Simulation summary

Compound  Space group  Case  Theory  Remark  Isotropic hyperfine coupling constant of ¹⁷⁷Hf [MHz]  ¹⁷⁷Hf anisotropic hyperfine parameter b (A∥ = a + 2b) [MHz]
monoclinic HfO2  P21/c  C on O's site next to Ti on Hf's site, charge +1, spin 1/2, on the O site with 3 Hf at a mean 2.08 Å, about C1 symmetry, nucleus: Hf with 6 O at 2.03 to 2.24 Å and 1 C at 2.68 Å, 2.68 Å from the atom with the most spin  PBEsol on HSE06 geometries  hardly checked against measurements for such a metal; this charge is never the stable one; the isotropic part lacks core polarization  9.90  1.51
HfZrO4  Pc  C on O's site next to Ti on Hf's site, polar orthorhombic phase, Hf and Zr in alternate (001) planes, charge +1, spin 1/2, on the O site with 2 Hf and 1 Zr at a mean 2.11 Å, about C1 symmetry, nucleus: Hf with 6 O at 2.10 to 2.29 Å and 1 C at 2.29 Å, 2.29 Å from the atom with the most spin  PBEsol on HSE06 geometries  hardly checked against measurements for such a metal; this charge is never the stable one; the isotropic part lacks core polarization  57.3  8.49